| crystal | system | method | remark | Gibbs energy of the reactant complex relative to the separated reactants (25 °C) [kJ/mol] | Gibbs energy of the first transition state relative to the separated reactants (Si-F forms and H transfer, 25 °C) [kJ/mol] | Gibbs energy of the first intermediate relative to the separated reactants (adduct, 25 °C) [kJ/mol] | Gibbs energy of the second transition state relative to the separated reactants (Si-O forms and H transfer, 25 °C) [kJ/mol] | Gibbs energy of the second intermediate relative to the separated reactants (adduct, 25 °C) [kJ/mol] | Gibbs energy of the third intermediate relative to the separated reactants (adduct, 25 °C) [kJ/mol] |
|---|---|---|---|---|---|---|---|---|---|
| the aqueous cleavage of the Si-O bond of SiF3-OSO2OH (a cluster model of SiO2 in sulfuric acid) by F⁻ | 3 further explicit waters, etchant at 1 mol/L, associative path | PBE0-D3(BJ)/SMD//B3LYP-D4 | this method missed its lab check | -80.2 | -72.5 | -121.5 | -98.5 | -124.9 | -106.1 |